DFT results

## Br:CdSe in the wurtzite (P6₃mc) structure at [Br] = 4.9×10²⁰ cm⁻³, i.e. 2.78% of the Se sites, periodic array of neutral dopants, at the undoped r2SCAN+rVV10 lattice, no spin-orbit coupling
TASK on r²SCAN geometries results
remark: the same calculation in HSE06 missed its lab check
theoretical band gap change of the undoped host at the same electron concentration in a jellium background: -0.040 eV
blue shift of the absorption edge of the undoped host at the same electron concentration in jellium: 1.070 eV
optical effective mass of the undoped host with the same number of electrons added in a jellium background: 0.339 m0
intraband plasma frequency of the pure host at equal electron doping with a homogeneous neutralizing background: 1.41 eV

## Si-doped α-Ga2O3 (space group R-3c), 1.56% Si on the Ga sublattice, 6.5×10²⁰ cm⁻³, periodic array of neutral dopants, at the undoped r2SCAN lattice, no spin-orbit coupling
TASK on r²SCAN geometries results
remark: the same calculation in HSE06 missed its lab check
theoretical band gap change of the undoped host at the same electron concentration in a jellium background: -0.018 eV
optical effective mass of the undoped host with the same number of electrons added in a jellium background: 0.387 m0
intraband plasma frequency of the pure host at equal electron doping with a homogeneous neutralizing background: 1.52 eV

## ZnTe (F-43m) with Li on 6.25% of the Zn sites (1.1×10²¹ cm⁻³), periodic array of neutral dopants, at the undoped r2SCAN+rVV10 lattice, no spin-orbit coupling
LAK on r²SCAN geometries results
remark: the same calculation in HSE06 missed its lab check
theoretical bandgap shift of the undoped host with the same number of holes and a uniform compensating background: 0.005 eV
absorption-edge blueshift for the pristine host with as many holes and a uniform compensating background: 0.458 eV
m*_h,opt of the undoped host at matched carrier density with jellium compensation: 0.552 m0
bare plasma frequency ω_p of the pristine host at equal hole density in a uniform neutralising background: 1.67 eV

## Al-doped ZnTe (F-43m, 2.8×10²⁰ cm⁻³, 1.56% of Zn sites substituted), periodic array of neutral dopants, at the undoped r2SCAN+rVV10 lattice, no spin-orbit coupling
TASK on r²SCAN geometries results
remark: the same calculation in HSE06 missed its lab check
theoretical band gap change of the undoped host at the same electron concentration in a jellium background: -0.006 eV

## CdTe (F-43m) with I on 1.56% of the Te sites (2.3×10²⁰ cm⁻³), periodic array of neutral dopants, at the undoped r2SCAN+rVV10 lattice, no spin-orbit coupling
r²SCAN results
remark: the same calculation in HSE06 missed its lab check
theoretical band gap change of the undoped host at the same electron concentration in a jellium background: -0.005 eV
blue shift of the absorption edge of the undoped host at the same electron concentration in jellium: 0.846 eV
optical effective mass of the undoped host with the same number of electrons added in a jellium background: 0.275 m0
intraband plasma frequency of the pure host at equal electron doping with a homogeneous neutralizing background: 1.06 eV

## ZnO (P63mc) with As on 6.25% of the Zn sites (2.6×10²¹ cm⁻³), periodic array of neutral dopants, at the undoped r2SCAN lattice, site symmetry m, no spin-orbit coupling
LAK on r²SCAN geometries results
remark: the same calculation in HSE06 missed its lab check
theoretical band gap change of the undoped host at the same electron concentration in a jellium background: -0.026 eV
blue shift of the absorption edge of the undoped host at the same electron concentration in jellium: 1.948 eV
optical effective mass of the undoped host with the same number of electrons added in a jellium background: 0.579 m0
intraband plasma frequency of the pure host at equal electron doping with a homogeneous neutralizing background: 2.51 eV

## Mo-site-doped 2H-MoS2 (P63/mmc) with an atomic ratio V/(Mo + V) of 3.12% (5.8×10²⁰ cm⁻³), bulk layered crystal, periodic array of neutral dopants, at the undoped r2SCAN+rVV10 lattice, no spin-orbit coupling
HSE06 on r²SCAN+rVV10 geometries results
remark: this method missed its lab check
theoretical bandgap shift of the undoped host with the same number of holes and a uniform compensating background: -0.048 eV
m*_h,opt of the undoped host at matched carrier density with jellium compensation: 0.764 m0
bare plasma frequency ω_p of the pristine host at equal hole density in a uniform neutralising background: 1.02 eV

## F-43m BAs with [S_As] = 2.3×10²¹ cm⁻³ (6.25% of As sites), periodic array of neutral dopants, at the undoped r2SCAN lattice, no spin-orbit coupling
HSE06 on r²SCAN geometries results
remark: this method missed its lab check
theoretical band gap change of the undoped host at the same electron concentration in a jellium background: -0.066 eV
optical effective mass of the undoped host with the same number of electrons added in a jellium background: 0.386 m0
intraband plasma frequency of the pure host at equal electron doping with a homogeneous neutralizing background: 2.86 eV